DFT results

orthorhombic Y2Cu2Ag (space group Cmmm), (041)-oriented surface / r²SCAN+rVV10 / work function: 3.50 eV
cubic Zr3InN (space group Pm-3m) / r²SCAN / formation energy: -0.96 eV/atom
Ba2Si3O8 (space group P21), (101) surface / r²SCAN / surface energy: 0.99 J/m2
triclinic Ni8MnRh15O32 (space group P1) / r²SCAN+U (remark: the magnetic order is undecided) / magnetic moment: 0.07 μB/atom
cubic PbPtSe (space group P213) / HSE06 with spin-orbit coupling where it matters, averaged at 300 K, over all directions / mean hole mass in HSE06: 0.27 mₑ
tetragonal LaSnO (space group P4/nmm) / r²SCAN / shear modulus: 29 GPa / Young's modulus: 75 GPa
Pr2Co2I (space group P63/mmc) / r²SCAN / volume: 25.7 Å³/atom
orthorhombic Y2OsC2 (space group Pnma) / r²SCAN / formation energy: -0.50 eV/atom
tetragonal Zn3Mn9O16 (space group P-4m2) / r²SCAN (remark: the magnetic order is undecided) / largest atomic moment: 3.91 μB / magnetisation: 0.19 T / lead of parallel spins over the best other order: -73 meV per magnetic atom
tetragonal CaIn (space group I4/mmm) / r²SCAN / density: 4.57 g/cm³ / energy above competing phases: -46 meV/atom / cohesive energy: 2.83 eV/atom / states at Fermi level: 0.40 per eV per atom
tetragonal Sc2Ti (space group I4/mmm), (001)-oriented surface / r²SCAN / work function: 2.93 eV
tetragonal SrPdAl6 (space group P4/mmm), (103)-oriented surface / r²SCAN / surface energy: 1.18 J/m2
hexagonal GdFe4B (space group P6/mmm), (21-30)-oriented surface / r²SCAN / surface energy: 2.22 J/m2
rhombohedral Ag2HgI2 (space group R-3m), (0001)-oriented surface, atoms: as cut / r²SCAN+rVV10 / semilocal ionisation energy: 5.53 eV / semilocal electron affinity: 4.18 eV
cubic Ti8CN7 (space group Fm-3m), (100)-oriented surface / r²SCAN (remark: on the Ti4CN3 side of (100), N next to Ti, H to C) / energy of NH3's fragments side by side in r2SCAN: -0.05 eV
cubic Cu6ZrO8 (space group Fm-3m), (111)-oriented surface / r²SCAN (remark: may be polar) / surface energy: 0.91 J/m2
tetragonal Nb8Zn (space group I4/mmm) / r²SCAN / shear modulus: 23 GPa / Young's modulus: 67 GPa
Ge5TeSe4 (space group R3m), (10-14) surface / r²SCAN+rVV10 / surface energy: 0.46 J/m2
wurtzite InSb (space group P63mc), V on In's site / the study of a defect (r²SCAN+rVV10, against HSE06's band edges) / defect's formation energy in mid-gap, under the growth that favours it: 1.30 eV
Pt2PdSi (space group Cmcm), (110) surface / r²SCAN / surface energy: 1.63 J/m2
pyrite-type CdS2 (space group Pa-3) / HSE / calculated least direct gap: 2.50 eV / calculated band gap with spin-orbit coupling: 2.21 eV
monoclinic ordered IrAs2.875P0.125 (space group Pm), (100)-oriented surface / r²SCAN (remark: may be polar) / surface energy: 1.29 J/m2
rhombohedral CdAl4As4S (space group R3m) / HSE / formation energy: -0.66 eV/atom
hexagonal CsDyS2 (space group P63/mmc) / HSE (remark: 4f levels left out) / calculated least direct gap: 3.73 eV / calculated band gap with spin-orbit coupling: 3.01 eV